DFT results

At the DFT-HSE06 level, Ga replacing Al (GaAl) in Al1 I4 Na1 (I4̄, tetragonal) (1 in 8) shows a lattice constant a of 7.344 Å, a mean distance from the doped site to its 4 nearest neighbours of 2.567 Å and a change in volume per atom of 0.893 %.
According to DFT-HSE06, Mg replacing vanadium (Mg_V) in gurimite (Ba₃V₂O₈) (1 in 4) has a lattice constant a of 5.901 Å, a lattice constant c of 21.47 Å, a mean distance from the doped site to its 4 nearest neighbours of 1.955 Å and a change in volume per atom of 2.498 %.
At the DFT-r2SCAN level, Ir replacing Co (IrCo) in Co1 La4 Mg1 (F4̄3m, cubic) (1 in 4) shows a lattice constant a of 14.23 Å, a mean distance from the doped site to its 6 nearest neighbours of 2.989 Å and a change in volume per atom of 1.118 %.
According to DFT-r2SCAN, Hg2SeTe (Pmn21) has a lattice constant a of 4.516 Å, a lattice constant b of 9.036 Å, a lattice constant c of 6.373 Å, a density of 7.760 g/cm³, a mean distance to the nearest neighbour of 2.723 Å and a shortest distance between two atoms of 2.680 Å.
At the DFT-r2SCAN level, Bi replacing S (BiS) (next to 1 Ag, 1 Cd and 2 In) in Ag1 Cd2 In1 S4 (Cm, monoclinic) (1 in 16) shows a lattice constant a of 15.15 Å, a lattice constant b of 4.192 Å, a lattice constant c of 7.190 Å, a mean distance from the doped site to its 4 nearest neighbours of 2.838 Å and a change in volume per atom of 2.184 %.
At the DFT-r2SCAN level, K replacing La (KLa) (site 3 of 3) in Ba1 La5 Sb6 (C2/m, monoclinic) (1 in 15) shows a lattice constant a of 8.180 Å, a lattice constant b of 14.12 Å, a lattice constant c of 8.124 Å, a mean distance from the doped site to its 6 nearest neighbours of 3.460 Å and a change in volume per atom of 0.826 %.
At the DFT-r2SCAN level, P3 Sb1 Sn2 Zn2 (C2, monoclinic) shows a lattice constant a of 13.00 Å, a lattice constant b of 5.811 Å and a lattice constant c of 5.822 Å.
At the DFT-r2SCAN level, Al1 C1 Mo1 Nb1 (P6₃mc, hexagonal) shows a lattice constant a of 3.070 Å and a lattice constant c of 13.60 Å.